First-principles data

| Compound | Symmetry | Theory | Net magnetic moment [μB/atom] |
|---|---|---|---|
| PtBi2 | P31m | DFT-PBE | 0.0 |
| CdBe3Te4 | I-42m | r2SCAN+rVV10 | 0.0 |
| MgFeVO4 | Imma | r2SCAN+U | 0.4 |
| TiPtSi | Pnma | DFT-PBE | 0.0 |